When HfTa2O6 [P-3m1] is calculated with MACE-MPA-0 (machine-learned potential) (remark: doubtful: it relaxed to a cell whose proportions differ from the given one's by over 8%), the volume is 10.6 Å³/atom.
We ran RPBE on the (001) surface of ScAlO3 [C2/m] (6.4 Å film) and found that its ionization energy is 6.02 eV.
We ran r2SCAN+rVV10 on the (001) surface of NaMgF3 [Pnma] (10.7 Å film) and found that its surface energy is 0.90 J/m2.
We ran GGA-PBEsol on the (11-20) surface of CaFCl [P63/mmc] (9.8 Å film) and found that its ionization energy is 6.47 eV.